First-principles data

4H-SiC (space group P63mc), Sn on C's site, 4H polytype, hexagonal (h) C site, charge +2, no free-carrier scattering, 1e20 defects/cm³, averaged over directions | PBEsol (partly with r2SCAN force constants) + T-matrix and Boltzmann transport (remark: the same calculation in r2SCAN missed its lab check on dopants that give free carriers; rough, as its electronic state depends on the k-points; the force constants are rough; sensitive to a small gap between the defect's levels) | phonon thermal conductivity at room temperature with the defect's mass mismatch but unchanged force constants 149 W/(m K)